{"compound": "In2O3 (Ia-3) with Ta on 6.25% of the In sites (1.9×10²¹ cm⁻³)", "system": "periodic array of neutral dopants, site beside 6 O, at the undoped r2SCAN lattice, site symmetry 2, no spin-orbit coupling", "method": "HSE06 on r2SCAN geometries", "remark": "this method missed its lab check; another form is close in energy, and other methods may prefer it", "band-filling shift of the absorption edge for as many electrons in the rigid bands of the dopant-free host [eV]": 2.383, "electron effective mass from the plasma frequency (undoped host, rigid bands, same n) [m0]": 0.688, "unscreened free-carrier plasma energy from rigid filling of the undoped host's conduction bands to the same electron concentration [eV]": 2.77}
{"compound": "In2O3 (Ia-3) doped on In sites at an atomic ratio Hf/(Hf + In) = 6.25% (1.9×10²¹ cm⁻³)", "system": "charge-neutral periodic doping, site bonded to 6 oxygen atoms, cell fixed to the undoped r2SCAN lattice, dopant site symmetry 2, no spin-orbit interaction", "method": "HSE06 on r2SCAN geometries", "remark": "this method missed its lab check; another form is close in energy, and other methods may prefer it", "band-filling shift of the absorption edge for as many electrons in the rigid bands of the dopant-free host [eV]": 1.735, "electron effective mass from the plasma frequency (undoped host, rigid bands, same n) [m0]": 0.440, "unscreened free-carrier plasma energy from rigid filling of the undoped host's conduction bands to the same electron concentration [eV]": 2.45}
{"compound": "InAs (F-43m) with Sn replacing 3.12% of the In atoms (5.6×10²⁰ cm⁻³)", "system": "neutral dopants in a periodic supercell, lattice constants fixed at the undoped r2SCAN+rVV10 values, without SOC", "method": "LAK on r2SCAN geometries", "remark": "the same calculation in HSE06 missed its lab check; the sampled k-points may miss some valleys", "shift of the absorption edge to higher energy in the dopant-free host with the same number of extra electrons in jellium [eV]": 1.282, "optical mass of the pristine host at the same free-electron density with compensating jellium [m0]": 0.251, "bare plasma frequency ωp of the dopant-free host with equally many electrons in jellium [eV]": 1.75}
{"compound": "GaAs (F-43m) with Sn replacing 1.56% of the Ga atoms (3.4×10²⁰ cm⁻³)", "system": "neutral dopants on a regular lattice, r2SCAN cell of the dopant-free crystal, SOC off", "method": "TASK on r2SCAN geometries", "remark": "the same calculation in HSE06 missed its lab check; the sampled k-points may miss some valleys", "shift of the absorption edge to higher energy in the dopant-free host with the same number of extra electrons in jellium [eV]": 0.584, "optical mass of the pristine host at the same free-electron density with compensating jellium [m0]": 0.188, "bare plasma frequency ωp of the dopant-free host with equally many electrons in jellium [eV]": 1.59}
{"compound": "In2O3 (Ia-3) doped with tin to 4.8×10²⁰ cm⁻³ (1.56% of the indium sites)", "system": "charge-neutral periodic doping, site bonded to 6 oxygen atoms, cell fixed to the undoped r2SCAN lattice, dopant site symmetry -3, no spin-orbit interaction", "method": "TASK on r2SCAN geometries", "remark": "the same calculation in HSE06 missed its lab check; another form is close in energy, and other methods may prefer it", "band-filling shift of the absorption edge for as many electrons in the rigid bands of the dopant-free host [eV]": 0.768, "electron effective mass from the plasma frequency (undoped host, rigid bands, same n) [m0]": 0.345, "unscreened free-carrier plasma energy from rigid filling of the undoped host's conduction bands to the same electron concentration [eV]": 1.38}
{"compound": "molybdenum-doped P6₃mc ZnO with 2.08% substitution on the zinc sublattice (8.8×10²⁰ dopant atoms/cm³)", "system": "neutral dopants on a regular lattice, r2SCAN cell of the dopant-free crystal, SOC off", "method": "LAK on r2SCAN geometries", "remark": "the same calculation in HSE06 missed its lab check", "band-filling shift of the absorption edge for as many electrons in the rigid bands of the dopant-free host [eV]": 1.615, "electron effective mass from the plasma frequency (undoped host, rigid bands, same n) [m0]": 0.520, "unscreened free-carrier plasma energy from rigid filling of the undoped host's conduction bands to the same electron concentration [eV]": 2.16}
{"compound": "InAs (F-43m) with Be on 1.56% of the In sites (2.8×10²⁰ cm⁻³)", "system": "periodic array of neutral dopants, at the undoped r2SCAN+rVV10 lattice, no spin-orbit coupling", "method": "TASK on r2SCAN geometries", "remark": "the same calculation in HSE06 missed its lab check", "absorption-edge blueshift [eV]": 0.257, "m*_opt (holes) [m0]": 0.459, "plasma energy Ep without background dielectric screening [eV]": 0.913}
{"compound": "R3m InGaZnO4 with 25% of the Zn atoms replaced by Ta (3.1×10²¹ cm⁻³)", "system": "Ga and Zn ordered into separate layers, periodic C1h impurity centers in the neutral charge state, lattice vectors from r2SCAN before doping, SOC off", "method": "r2SCAN", "remark": "the same calculation in HSE06 missed its lab check; another form is close in energy, and other methods may prefer it", "band-filling shift of the absorption edge for as many electrons in the rigid bands of the dopant-free host [eV]": 2.686, "electron effective mass from the plasma frequency (undoped host, rigid bands, same n) [m0]": 0.797, "unscreened free-carrier plasma energy from rigid filling of the undoped host's conduction bands to the same electron concentration [eV]": 3.26}
{"compound": "InAs (F-43m) with C replacing 3.12% of the As atoms (5.6×10²⁰ cm⁻³)", "system": "neutral dopants in a periodic supercell, lattice constants fixed at the undoped r2SCAN+rVV10 values, without SOC", "method": "LAK on r2SCAN geometries", "remark": "the same calculation in HSE06 missed its lab check", "absorption-edge blueshift [eV]": 0.237, "m*_opt (holes) [m0]": 0.506, "plasma energy Ep without background dielectric screening [eV]": 1.23}
{"compound": "silicon-doped P6₃mc ZnO with 2.08% substitution on the zinc sublattice (8.8×10²⁰ dopant atoms/cm³)", "system": "neutral dopants on a regular lattice, r2SCAN cell of the dopant-free crystal, SOC off", "method": "LAK on r2SCAN geometries", "remark": "the same calculation in HSE06 missed its lab check", "band-filling shift of the absorption edge for as many electrons in the rigid bands of the dopant-free host [eV]": 1.615, "electron effective mass from the plasma frequency (undoped host, rigid bands, same n) [m0]": 0.520, "unscreened free-carrier plasma energy from rigid filling of the undoped host's conduction bands to the same electron concentration [eV]": 2.16}
{"compound": "Ge (Fd-3m) with As on 0.463% of the Ge sites (2.0×10²⁰ cm⁻³)", "system": "periodic array of neutral dopants, at the undoped r2SCAN lattice, no spin-orbit coupling, conduction band edge taken at L", "method": "LAK on r2SCAN geometries", "remark": "the same calculation in HSE06 missed its lab check", "band-filling shift of the absorption edge for as many electrons in the rigid bands of the dopant-free host [eV]": 0.170, "electron effective mass from the plasma frequency (undoped host, rigid bands, same n) [m0]": 0.152, "unscreened free-carrier plasma energy from rigid filling of the undoped host's conduction bands to the same electron concentration [eV]": 1.36}
{"compound": "R3m InGaZnO4 with 25% of the In atoms replaced by Ge (3.1×10²¹ cm⁻³)", "system": "crystal with separate Ga and Zn layers, neutral dopants in a periodic supercell, undoped r2SCAN lattice parameters, without SOC", "method": "TASK on r2SCAN geometries", "remark": "the same calculation in HSE06 missed its lab check", "band-filling shift of the absorption edge for as many electrons in the rigid bands of the dopant-free host [eV]": 1.906, "electron effective mass from the plasma frequency (undoped host, rigid bands, same n) [m0]": 0.655, "unscreened free-carrier plasma energy from rigid filling of the undoped host's conduction bands to the same electron concentration [eV]": 2.54}